Calculated properties

formula & symmetry & functional & electron effective mass [m₀] \\
\hline
TlGaF$_{6}$ & P312, #149 & r2SCAN meta-GGA & 0.50 \\
InF$_{3}$ & R-3c, #167 & r2SCAN+rVV10 & 0.50 \\
SbO(AsO$_{4}$) & C2/c, #15 & r2SCAN+rVV10 & 0.44 \\
HfW$_{2}$O$_{8}$ & P-3m1, #164 & r2SCAN meta-GGA & 0.97 \\
Tl$_{2}$PdCl$_{3}$F & Amm2, #38 & r2SCAN+rVV10 & 1.01 \\
GaTeCl & Pnnm, #58 & r2SCAN+rVV10 & 0.47 \\
CaHgO$_{2}$ & R-3m, #166 & r2SCAN+rVV10 & 0.65 \\
SrSnO3 & Imma & r2SCAN+rVV10 & 0.34 \\
HgCd$_{2}$F$_{6}$ & I4/mmm, #139 & r2SCAN+rVV10 & 0.41 \\
InOCl & Pmmn, #59 & r2SCAN+rVV10 & 0.35 \\
β-GaAlO$_{3}$ & - & r2SCAN+rVV10 & 0.35 \\
BiCdO$_{2}$Cl & P2$_{1}$/m, #11 & r2SCAN+rVV10 & 0.62 \\